Simulation summary

Task: estimate the r2SCAN result for CaS₄Sc₂Y (space group P2/m).
Answer: mean Bader basin volume (Ca) 12.5 Å³, mean Bader basin volume (Y) 15.1 Å³, mean Bader basin volume (Sc) 11.1 Å³ and mean Bader basin volume (S) 26.8 Å³

Task: estimate the r2SCAN result for CaNi4Zn8 (space group I4/mmm).
Answer: mean Bader basin volume (Ca) 12.6 Å³, mean Bader basin volume (Ni) 13.6 Å³ and mean Bader basin volume (Zn) 14.1 Å³

Q: What does r2SCAN+rVV10 give for AuIORb₄ (space group Cmcm)?
A: The mean Bader basin volume (Rb) is 29.4 Å³, the mean Bader basin volume (Au) is 55.8 Å³, the mean Bader basin volume (O) is 19.9 Å³ and the mean Bader basin volume (I) is 61.1 Å³.

Q: What does r2SCAN give for GeNi₂Sc₅ (space group I4/mcm)?
A: The mean Bader basin volume (Sc) is 13.0 Å³, the mean Bader basin volume (Ni) is 24.6 Å³ and the mean Bader basin volume (Ge) is 33.6 Å³.